First-principles data

When the (11-20) surface plane of hexagonal LiNiSn intermetallic (P63/mmc) is calculated with r2SCAN (remark: on (11−20), nearest to Ni), the barrier to splitting gaseous H2 in r2SCAN is 0.19 eV. When the tetragonal rhodium zirconium telluride Rh4Zr3Te4 (100) surface (I-42m) is calculated with r2SCAN (remark: on (100), with the saddle 0.80 eV below the gas), the barrier to splitting gaseous H2 in r2SCAN is 0 eV.